* MgLi2SiS4 in Pmn21, #31: PBE0 magnetization M 0.00 μ_B/atom
* ordered CdSe0.5S0.5 in P-4m2, #115: HSE06+D3 magnetization M 0.00 μ_B/atom
* Rh2Co in Cm, #8: DFT-r2SCAN magnetization M 1.10 μ_B/atom
* Nb13Ti3 in Amm2, #38: DFT-r2SCAN magnetization M 0.00 μ_B/atom
* Co2YSi2 in I4/mmm, #139: DFT-r2SCAN magnetization M 0.00 μ_B/atom
* Cd2MnI6 in P-31m: r2SCAN+U+rVV10 magnetization M 0.00 μ_B/atom
* Bi2Ge3Se6 in R3m, #160: DFT-r2SCAN magnetization M 0.00 μ_B/atom
* CoCu2SiO5 in C2/c, #15: r2SCAN+U magnetization M 0.00 μ_B/atom
* Sn3Co2Se3 in R-3, #148: DFT-r2SCAN magnetization M 0.00 μ_B/atom
* rock-salt TiC: revTPSS magnetization M 0.00 μ_B/atom
* Al7Mg6 in R-3m, #166: DFT-r2SCAN magnetization M 0.00 μ_B/atom
* ordered AgTe0.5S1.5 in Cc, #9: r2SCAN+rVV10 magnetization M 0.00 μ_B/atom
* V3AsN in Cmcm, #63: DFT-r2SCAN magnetization M 0.00 μ_B/atom
* Ti2NH in P3m1, #156: DFT-r2SCAN magnetization M 0.00 μ_B/atom
* GaZn2CuTe4 in I-42m, #121: DFT-r2SCAN magnetization M 0.00 μ_B/atom
* GaNd2Te in Cmcm, #63: DFT-r2SCAN (remark: 4f moments left out; the magnetic order is undecided) magnetization M 0.10 μ_B/atom